Simulation summary

HSE06 on r2SCAN+rVV10 geometries run on MoSe2 (3 layers, stacked AbA BcB CaC), sites lettered from the bottom, anions in capitals, in an applied vertical field D/ε0, positive upward, atoms held fixed, steps are vacuum above minus below, without the applied field's own drop (remark: not checked against measurements) finished: potential jump in a -2 V/nm applied perpendicular field = -3413.2 mV, potential jump in a 0 V/nm applied perpendicular field = -94.5 mV, potential jump in a 2 V/nm applied perpendicular field = 3223.8 mV
ωB97M-V/SMD//B3LYP-D4 run on second transition state in the aqueous oxidation of the Ge-Si bond of GeF3-SiH3 (a cluster model of SiGe) by HO2⁻, 3 further explicit waters, etchant at 1 mol/L, multistep oxidation; at this point: Ge-O forms and O-O breaks finished: IAO atomic charge at the Ge centre = 1.09 e, IAO atomic charge on the departing Si atom = 1.02 e, Wiberg index of the developing Ge···O bond = 0.41